DFT results

## reactant-complex minimum on the gas-phase potential energy surface for the oxidative addition Co(CO)₂(NO) + SiH₂Cl₂ → CoH(SiHCl₂)(CO)₂(NO), singlet spin state
ωB97M-V//ωB97X-D3(BJ) results
remark: not checked against measurements; spin-contaminated
enthalpy at 298 K relative to the separated reactants: -43.7 kJ/mol

## gas-phase reaction Al(N(CH3)2)2I → Al(N(CH3)2)2 + I
CCSD(T)//PBE0-D3(BJ) results
remark: not checked against measurements
reaction enthalpy at 298 K: 361.3 kJ/mol

## amorphous InGaZnO4 (cooled at 3 K/ps), In atom (bonded to 5 O; 3.86 Å from the defect) at interstitial H (charge +1; as a hydroxyl; nearest metals Zn at 2.4 Å, Zn at 2.5 Å, In at 2.6 Å, In at 2.8 Å and Ga at 3.3 Å)
LAK on r²SCAN geometries results
remark: such values missed their lab check, which had only other elements; a learned potential made the glass
quadrupole coupling C_Q of ¹¹⁵In: -301 MHz

## wurtzite AlN (P63mc), Mo migration by the interstitial mechanism, path: the lowest for long-range travel within one plane, charge +2
GGA-PBEsol results
remark: the supercell may bias an open shell's anisotropy; not checked against measurements
lowest principal value of the saddle's elastic dipole less the ground state's orientation average (positive if it expands the crystal): -7.3 eV
middle principal value of the saddle's elastic dipole less the ground state's orientation average (positive if it expands the crystal): 0.6 eV
highest principal value of the saddle's elastic dipole less the ground state's orientation average (positive if it expands the crystal): 7.4 eV

## Hf₀.₅Zr₀.₅O₂:Si (Pca2₁, Si on 3.12% of cation sites), zero pressure, single Zr₁₆Hf₁₅SiO₆₄ SQS realization, uniform (no nucleation or domain walls) switching via Pbcm with through-plane O displacement past the cations
HSE06 on r²SCAN+rVV10 geometries results
remark: not checked against measurements
switching barrier: 189.5 meV per formula unit

## bare, unpassivated (110) RuAl, Cr atom (in C5CrO5; bonded to 5 C and O, and to 2 Al of the surface) of reacted Cr(CO)6 (split into C5CrO5 (on Al and Ru) and CO (on Al and Ru)), coverage 1.00 × 10¹⁴ cm⁻²
PBEsol ΔSCF on r²SCAN+rVV10 geometries results
remark: not checked against measurements; other products may be lower; less sure for a transition metal in a compound
core-level Cr 2p3/2 binding-energy shift (relative to Cr bonded to 6 C in gaseous Cr(CO)6, after adding the adsorbate-free surface's work function): -3.02 eV

## amorphous Si₂N₂O surface carrying 1.7 × 10¹⁴ NH₂, 3.4 × 10¹⁴ OH and 3.4 × 10¹⁴ NH per cm², band of the bend of OH bonded to Si (mixed with the rock of NH2 bonded to Si; the 3rd highest in wavenumber of 3 such; one mode per cell), A_cell = 1.2 nm²
GGA-PBEsol results
remark: not checked against measurements; one small patch, and a learned potential made the glass; rough, from few k-points
infrared intensity (per cell, summed over both in-plane directions): 160 km/mol

## gaseous CH2ClI⁻, doublet, in loosely held pieces, anion of: chloroiodomethane
ωB97X-D3(BJ) results
zero-point energy: 0.636 eV
lowest harmonic wavenumber: 34 cm-1
highest harmonic wavenumber: 3320 cm-1

## a-SiO₂ slab with 4.1 surface OH per nm², (1-ethyl-1,4-cyclohexadiene)(ethylbenzene)ruthenium adsorbed on a full inhibitor layer of butylphosphonic acid (bound by BuPO3H2 + OH* → PC4H10O3* + H2O; 3.4 per nm²), less one molecule per cell,, slab cell with a surface area of 1.45 nm²
HSE06-D3(BJ)//r²SCAN+rVV10 results
remark: not checked against measurements; one patch of a glass that a learned potential made; the slab has a lower form
molecular adsorption energy (negative if bound): -1.07 eV

## silver cluster (n = 3) on a bare InP(110) substrate, lowest-energy geometry found, no chemical reaction with the support
GGA-PBEsol results
remark: the same calculation in r2SCAN+rVV10 missed its lab check
binding energy per atom against isolated adatoms (positive if bound): 0.43 eV
energy to detach one atom as an isolated adatom: 0.29 eV
energy per atom relative to the bulk metal: 0.71 eV
binding energy per atom against free atoms (positive if bound): 2.38 eV

## HCOOH(ads) → HCO(ads) + OH(ads) on Mo(321)
r²SCAN+rVV10//rev-vdW-DF2 results
remark: the same calculation in rev-vdW-DF2 missed its lab check
activation barrier from the adsorbed reactant: 0.25 eV
energy of the transition state relative to the gas-phase reactant: -1.80 eV

## gaseous HfI(NMe2), name: (dimethylamido)iodohafnium
PBE0-D3(BJ)//ωB97X-D3(BJ) results
electronic energy of the triplet relative to the singlet: 0.32 eV

## tetragonal GeO₂, interstitial hydrogen, most stable configuration of each charge state
DD-r²SCAN results
remark: not checked against measurements
relaxation volume (charge +1, Fermi level at the valence band top): 2.9 Å³
relaxation volume (charge +1, Fermi level at the conduction band bottom): 11.2 Å³
slope of the formation energy with tensile biaxial strain in the (001) plane (charge +1, Fermi level at the valence band top): -74 meV/%
slope of the formation energy with tensile strain under uniaxial stress along [100] (charge +1, Fermi level at the valence band top, minimum over orientations): -61 meV/%
slope of the formation energy with tensile strain under uniaxial stress along [100] (charge +1, Fermi level at the valence band top, maximum over orientations): 22 meV/%

## gaseous B(iPr)Cl, name: chloro(isopropyl)boron
ωB97M-V//ωB97X-D3(BJ) results
remark: not checked against measurements
adiabatic electron affinity: 0.77 eV

## C at the (20-21)[1-210] symmetric tilt grain boundary in hcp Ru, interstitial, 4.18 solute atoms per nm²
LAK + Landauer transport results
remark: the same calculation in r2SCAN missed its lab check on pure metals' clean boundaries; may not be converged
specific resistance added to the clean boundary's: 0.050 fΩ m²
specific resistance: 0.516 fΩ m²
mean electron reflection probability: 43.8 %
Landauer conductance per area: 0.8476 ×10¹⁵ S/m²

## clean Cu(111), dichlorobis(cyclopentadienyl)hafnium adsorbed on a full inhibitor layer of butanethiol (bound by BuSH → C4H9S* + ½ H2; 6.1 per nm²), less one molecule per cell,, in-plane cell area 1.48 nm², pressure of the gas 10 Pa
transition-state theory on optB88-vdW//r²SCAN+rVV10 results
remark: not checked against measurements; with estimated vibrations
log10 of the equilibrium fractional coverage by the intact molecule, ignoring reactions (250 °C): -6.6

## amorphous oxide of Ga and Zn in the atomic ratio 1:1, Zn atom (neighbours O at 1.93, 2.03 and 2.09 Å; nearest metal Zn at 2.76 Å; 1.88 Å from the defect) with the most spin in its sphere at an O vacancy (charge +1; the missing O was bonded to 4 Zn; nearest metals Zn at 1.9 Å, Zn at 1.9 Å, Zn at 2.1 Å, Zn at 2.8 Å and Ga at 3.3 Å)
LAK on r²SCAN geometries results
remark: a learned potential made the glass; this form is never the stable one in HSE06
net s spin on the atom (in its PAW sphere): 0.074 electrons
net p spin on the atom (in its PAW sphere): 0.053 electrons
net d spin on the atom (in its PAW sphere): 0.005 electrons

## gas-phase dissociative ionization e⁻ + BMe(NH2) → B(NH2)⁺ + CH3 + 2 e⁻
PBE0-D3(BJ)//ωB97X-D3(BJ) results
remark: not checked against measurements
thermochemical threshold energy at 0 K: 11.97 eV

## In₂O₃ in the amorphous state, In atom (bonded to 6 O; to 5 O without the defect; 3.70 Å from the defect) at an O vacancy holding two H (charge +2; as one H on metal and a hydroxyl; the missing O was bonded to 4 In; nearest metals In at 1.9 Å, In at 2.2 Å, In at 2.3 Å, In at 2.5 Å and In at 3.7 Å)
LAK on r²SCAN geometries results
remark: such values missed their lab check, which had only other elements; a learned potential made the glass
quadrupole coupling C_Q of ¹¹⁵In: -318 MHz

## Cl₂ on a Si(100)-(2×1) slab whose dimers each hold one OH and one H, with all OH on the same side of the row, associative (non-dissociative) adsorption at 0.85 nm⁻²
HSE06-D3//r²SCAN+rVV10 results
remark: not checked against measurements; at best metastable, as a reacted form is lower in r2SCAN+rVV10
adsorption energy (negative if bound): -0.35 eV

## hydroxyl-covered α-Al₂O₃(0001) surface bearing 15.3 bridging OH groups nm⁻², reaction O-H* + (O)2Hf(NEtMe)2* → (O)3Hf(NEtMe)* + HNEtMe (later ligand exchange; following O-H* + Hf(NEtMe)4 → O-Hf(NEtMe)3* + HNEtMe and then O-H* + O-Hf(NEtMe)3* → (O)2Hf(NEtMe)2* + HNEtMe; the grafted Hf is bonded to two O and one OH of the surface), lateral cell area of 1.37 nm²
transition-state theory on ωB97M-V//r²SCAN+rVV10 results
remark: r2SCAN+rVV10 missed its lab check on barriers
log10 of the rate constant of crossing the barrier in s⁻¹ (100 °C): 11.7
log10 of the rate constant of crossing the barrier in s⁻¹ (200 °C): 11.9
log10 of the rate constant of crossing the barrier in s⁻¹ (300 °C): 12.0
log10 of the rate constant of crossing the barrier in s⁻¹ (400 °C): 12.1

## near-interface Si dangling bond backed by three Si, Si₂N₂O on Si(001), 1.0 Å into the Si from interface 2, total charge 0, reaction: Si-H + H2O → Si-OH + H2
r²SCAN + transition-state theory with a kT/h prefactor results
remark: one path at one site in one model; the bonds that change differ from those named; not checked against measurements
log10 of the zero-point-corrected forward rate per second (at 125 °C): -1.3
log10 of the zero-point-corrected forward rate per second (at 400 °C): 4.7
log10 of the zero-point-corrected reverse rate per second (at 125 °C): -2.2
log10 of the zero-point-corrected reverse rate per second (at 400 °C): 4.2

## a free-standing (111) film of 4 cation layers cut from polar orthorhombic (Pca21) ZrO2, polar axis c, 1×2 cell, with 1 × (O²⁻ added on the positive face and O²⁻ taken off on the negative face) per 92 Å² cell
r²SCAN+rVV10 results
remark: not checked against measurements
mean bond length of O bound to 2 cations (at the polarization's negative face): 2.03 Å
mean Bader charge of O bound to 2 cations (at the polarization's negative face): -1.29 e
mean bond length of O bound to 3 cations (at the polarization's negative face): 2.16 Å
mean Bader charge of O bound to 3 cations (at the polarization's negative face): -1.34 e
mean bond length of O bound to 4 cations (at the polarization's negative face): 2.19 Å
mean Bader charge of O bound to 4 cations (at the polarization's negative face): -1.35 e

## the reaction SiCl2N(C(CH3)(NCH(CH3)2))(CH(CH3)2)* → SiClN(C(CH3)(NCH(CH3)2))(CH(CH3)2)* + Cl* on Si-terminated NiSi2(111)
harmonic transition-state theory on RPBE//rev-vdW-DF2 results
log10 of the forward rate constant in s⁻¹ (200 °C): 7.2
log10 of the forward rate constant in s⁻¹ (300 °C): 8.1
log10 of the forward rate constant in s⁻¹ (400 °C): 8.6
log10 of the backward rate constant in s⁻¹ (300 °C, per site at unit coverages): 4.5